Compound, Symmetry, Case, Theory, Remark, Result
SrBi2O4, R-3m, "sheet, 1 layer", rVV10, -, ionization energy 4.74 eV
WAl12, Im-3, "Si_Al center, on 1 of 24 sublattice sites", TM, -, density of states within about 0.4 eV of the Fermi level 0.315 states/eV per atom
CaLaCo4P4, P4/mmm, "(101) facet, thickness t = 14.2 Å", SevenNet-0 (machine-learned potential), -, surface energy 0.83 J/m2
NbMo11Al4, I-42m, -, PBEsol, -, density of states within about 0.4 eV of the Fermi level 0.412 states/eV per atom
HgSrO2, R-3m, -, HSE06, -, lattice constant a 3.853 Å; lattice constant c 19.02 Å; density 6.523 g/cm³; mean distance to the nearest neighbour 2.100 Å; mean distance from Sr to its 6 nearest neighbours 2.535 Å
Mo3Al8, C2/m, "Ga_Al center (site 4 of 4), on 1 of 24 sublattice sites", r2SCAN+SOC, doubtful: it includes the strain energy of another functional's geometry, substitution energy 0.24 eV
MgZrRhIn, F-43m, -, r2SCAN, -, energy of formation -0.55 eV/atom
ZrTi3C2S2, P3m1, "(11-20) facet, thickness t = 8.1 Å", LDA, doubtful: it includes the strain energy of another functional's geometry, surface energy 2.67 J/m2